RPBE run on orthorhombic SmMnB2 in Pnma, compare: mixture (remark: 4f moments left out) finished: largest moment on an atom in RPBE = 2.16 μB